Calculated properties

compound  space group  functional  remark  ΔE_mix vs. R-3m LiMoO2 and R-3m LiCrO2 [meV/atom]
Li3CrMo2O6  C2/m  SOGGA11  not the ground state; doubtful  26.88